First-principles data

(010) Nb2Te3 surface in C2/m, No. 12, 5.5 Å film by DFT-r2SCAN (remark: doubtful: it includes the strain energy of another functional's geometry) → surface energy per unit area 0.74 J m-2